DFT results

| Formula | Space group | Theory | Total energy minus that of the Imm2 configuration in which 36% of pairs are unlike [meV/atom] |
|---|---|---|---|
| trigonal W2SeTe3 | P3m1, No. 156 | rev-vdW-DF2 | 4.312 |